Calculated properties

We ran r²SCAN+rVV10 with HSE06 band edges on Se on the In site in orthorhombic lithium indium diselenide and found that its number of unpaired spins in charge state +1 is 0.00, its number of unpaired spins in charge state 0 is 1, its number of unpaired spins in charge state -1 is 0.00 and its number of unpaired spins in charge state -3 is 0.00.

We ran r²SCAN with HSE06 band edges on an O self-interstitial in sapphire (alumina) (remark: further charges may be stable) and found that its E_ZPL (hole capture, initial charge -2) is 4.06 eV, its relaxation energy E_rel (hole capture, initial charge -2) is 2.08 eV, its mean energy of the phonons coupled to hole capture by a centre of charge -2 is 52 meV, its lower-bound estimate of the Huang–Rhys parameter S for hole trapping in charge state -2 is 39.8, its classical nonradiative hole-trapping barrier (defect charge -2 before capture) is 0.47 eV and its peak photon energy emitted if hole capture by the -2 charge state is radiative is 1.98 eV.

When the (001) B33 PtHf surface (PtHf-terminated, with PtHf beneath) is calculated with r²SCAN, the vacuum work function is 4.12 eV.

We ran r²SCAN on the (021) surface of Ca2LaRh [Cmcm] (ending in Ca over Ca and Rh) and found that its outward displacement of the outermost Ca atoms relative to the slab centre is 0.02 angstrom.

When the (110) rock-salt silver chloride surface [Fm-3m] (AgCl-terminated, with AgCl beneath) is calculated with r²SCAN, the surface energy is 0.30 J m⁻².

We ran r²SCAN on the (001) orthorhombic PtTiSi surface [Pnma] (Pt-terminated, with Si beneath) and found that its mean in-plane tensile surface stress is 2.6 N/m.

When the (100) tetragonal niobium tetratelluride surface [P4/ncc] (terminated by 2 Te, with Te beneath) is calculated with r²SCAN+rVV10, the mean in-plane tensile surface stress is -0.1 N/m.

When a missing Y atom in cubic ZnY₂Se₄ [Fd-3m] (at the chemical potential limit most favorable to the defect) is calculated with r²SCAN+rVV10 with HSE06 band edges (remark: further charges may be stable), the formation energy for EF in the middle of the band gap is 2.92 eV.

When a W-on-In substitution in bixbyite indium oxide is calculated with HSE, the net magnetic moment of the defect with charge +3 is 0 μB.

When a complex of a Zr-on-Si substitution and a missing O atom in quartz (silica) [P3₂21] is calculated with HSE, the acceptor ionization energy (0/-1) is 6.76 eV and the (0/-1) level's depth below the conduction band minimum is 1.02 eV.

We ran r²SCAN+rVV10 with HSE06 band edges on a Sr-on-Ag substitution in tetragonal In₃AgP₂Se₂ [P-4m2] and found that its (+1/0) level relative to the valence band maximum is 0.93 eV and its donor ionization energy (+1/0) is 0.01 eV.

When a Co-on-Ta substitution in M-yttrium tantalate is calculated with r²SCAN with HSE06 band edges, the 300 K emission peak width (FWHM) for capture of a CBM electron by the -1 charge state is 0.63 eV.

We ran r²SCAN with HSE06 band edges on a N-on-O substitution in Ruddlesden–Popper In₂La₂BaO₇ (Wyckoff site 8h, x = 0, y = 0.5, z = 0.11) (remark: further charges may be stable) and found that its number of unpaired spins in charge state +3 is 0.00, its number of unpaired spins in charge state +2 is 1, its number of unpaired spins in charge state +1 is 0.00, its number of unpaired spins in charge state 0 is 1 and its number of unpaired spins in charge state -1 is 0.00.

When F on Se's site in Si2SeS3 [Cm] is calculated with r²SCAN+rVV10 with HSE06 band edges, the (+1/0) level relative to the valence band maximum is 1.29 eV, the donor ionization energy (+1/0) is 2.20 eV, the acceptor ionization energy (0/-1) is 2.41 eV and the (0/-1) level's depth below the conduction band minimum is 1.08 eV.

We ran r²SCAN+rVV10 with HSE06 band edges on a missing Ga atom in tetragonal AlGaAg₂Te₄ [I-4] (remark: further charges may be stable) and found that its number of unpaired spins in charge state 0 is 1, its number of unpaired spins in charge state -1 is 0.00, its number of unpaired spins in charge state -2 is 1 and its number of unpaired spins in charge state -3 is 0.00.

When a dilute Bi solute in hexagonal AlTi₂O [P6₃/mmc] is calculated with r²SCAN (remark: it replaces Al), the dissolution enthalpy under solute-saturated conditions is 0.80 eV and the relaxation volume ΔV_rel is 7.2 Å³ per solute atom.

We ran r²SCAN+rVV10 on the (001) surface of Ni5AsTe2 [I4/mmm] (ending in Te over 2 Ni) and found that its surface energy is 0.25 J m⁻².

We ran r²SCAN with HSE06 band edges on a Li-on-Mg substitution in hexagonal MoMgN₂ [P6₃/mmc] (at the chemical potential limit most favorable to the defect) (remark: Its formation energy is below zero at every Fermi level, so either the crystal takes up this defect in bulk, or a competing phase that would limit it isn't listed) and found that its formation energy for EF in the middle of the band gap is -0.98 eV.

When the (110) tetragonal FeNb₄P surface [P4/mcc] (terminated by 1.5 Nb (out of 2 Nb), with Nb beneath) is calculated with r²SCAN, the vacuum work function is 3.59 eV.

When the (11-3) double perovskite IrLa₂NaO₆ surface (O-terminated, with 2 O beneath) is calculated with r²SCAN, the energy of occupied surface states above the valence band maximum is 0.14 eV and the mean in-plane tensile surface stress is 0.1 N/m.

When Ca on the Sc site in cubic calcium scandate [Fd-3m] is calculated with r²SCAN with HSE06 band edges (remark: further charges may be stable), the zero-phonon energy for electron capture at a centre of charge 0 is 4.72 eV, the reorganization energy for electron capture by the q = 0 defect is 0.98 eV, the mean energy of the phonons coupled to electron capture by a center of charge 0 is 57 meV, the Huang–Rhys factor (lower bound) for electron capture in the 0 charge state is 17.1, the classical CC-diagram barrier to nonradiative electron trapping by a defect of charge 0 is 3.58 eV and the free-to-bound emission peak (radiative electron capture, initial q = 0) is 3.75 eV.

We ran r²SCAN with HSE06 band edges on a Li-on-Ca substitution in rock-salt calcium sulfide (remark: further charges may be stable) and found that its 300 K emission peak width (FWHM) for capture of a CBM electron by the 0 charge state is 0.39 eV.

When the (101) orthorhombic GaAgTeSe surface [I2₁2₁2₁] (Ag-terminated, with Se beneath, from the bulk band edges) is calculated with r²SCAN+rVV10, the electron affinity (EA) is 4.52 eV.

When tetragonal RhCaB [P4/nmm] is calculated with r²SCAN+rVV10, the volume is 19.4 Å³ per atom.